| Formula | Symmetry | Functional | Mixing energy relative to GaN and GaAs in the F-43m structure [meV atom⁻¹] |
|---|---|---|---|
| cubic Ga<sub>4</sub>As<sub>3</sub>N | P-43m | r2SCAN | 220.3 |